{"formula": "3C-SiC", "case": "C_Si–O_C complex, 3C polytype, charge +1, spin 1/2, about C3v symmetry, nucleus: Si with 4 C at 1.87 to 1.92 Å, 2.67 Å from the atom with the most spin, mean of 3 alike", "xc": "DD-PBE0 on HSE06 geometries", "net spin on the atom (in its Voronoi cell) [electrons]": 0.030}
{"formula": "zinc-blende GaP", "sg": "F4̄3m, cubic", "case": "Si_Ga–V_Ga complex, charge 0, spin 1, about Cs symmetry, nucleus: P with 3 Ga at 2.33 to 2.35 Å, 3.59 Å from the atom with the most spin", "xc": "r2SCAN on HSE06 geometries", "net spin on the atom (in its Voronoi cell) [electrons]": 0.161}
{"formula": "monoclinic HfO₂", "case": "point defect Rh_Hf, charge -2, spin 1/2, about C1 symmetry, nucleus: O with 3 Hf at 2.08 to 2.14 Å, 2.54 Å from the atom with the most spin", "xc": "r2SCAN on HSE06 geometries", "net spin on the atom (in its Voronoi cell) [electrons]": 0.040}
{"formula": "Si-I", "case": "Zn_Si–Niᵢ complex, charge 0, spin 1, about C3v symmetry, nucleus: Si with 4 Si at 2.34 to 2.36 Å, 4.92 Å from the atom with the most spin, mean of 3 alike", "xc": "PBEsol on HSE06 geometries", "remark": "the ground state is unsure", "net spin on the atom (in its Voronoi cell) [electrons]": 0.026}